Compound	Symmetry	System	Theory	Remark	Incompressibility [GPa]	experimental value
AgCoNi$_2$	Imm2, #44	-	PET-OMat-S (machine-learned potential)	-	160	-
Nb$_3$PdO$_8$	Cm, #8	-	SevenNet-0 (machine-learned potential)	doubtful: the cell is unstable against strain in DFT	50	-
InAl$_4$Sb$_2$As$_3$	I$\bar{4}$m2, #119	-	HSE06	-	63	-
AlB2	P6/mmm	on the lattice of MgB2	PBEsol	-	119	unstrained AlB2 (P6/mmm): bulk modulus = 170 GPa
TaCoNiAl5	Pmm2	-	PBEsol	-	148	-
CBrN	R3m, #160	-	LDA	-	16	-
Ti$_2$MoCo$_6$Al$_3$	P4/mmm, #123	-	MACE-MPA-0 (machine-learned potential)	-	185	-
MoAu$_5$	Cmmm, #65	in the MoRh$_5$ lattice	SevenNet-l3i5 (machine-learned potential)	-	320	-
Ta$_2$ZnC	R$\bar{3}$m, #166	-	r²SCAN	-	195	-
HfGa$_2$F$_8$	C2/m, #12	-	r²SCAN	-	55	-
TaRuFeAl	F$\bar{4}$3m, #216	-	MACE-MPA-0 (machine-learned potential)	-	264	-
AgCu2Al	Pm	-	PET-OMAD-S (machine-learned potential)	-	125	-